Calculated properties

formula  symmetry  case  theory  result
C₆H₁₁NO₅  P1  at p = 4 GPa  HSE06+D3  theoretical energy band gap 6.4 eV
Sc₃Cu₃SeS₅  P31m  -  PBEsol  hole effective mass (harmonic mean over directions) 0.424 m₀
niobium arsenide  I4₁md  under uniaxial strain of -1.5% in the [110] direction  BEEF-vdW  elastic strain energy 3.922 meV per atom; uniaxial tensile stress (negative in compression) -4.778 GPa
ZnCd7SeTe7  Pmm2  -  PBEsol  volume per atom 33 Å3/atom